Calculated properties

When Ti2VO6 (P21, monoclinic) (bands: r2scan, kelvin: 600) is calculated with r2SCAN+DMFT on the frontier bands at 600 K, paramagnetic, the frontier-band DMFT long-time local moment is 1 μB.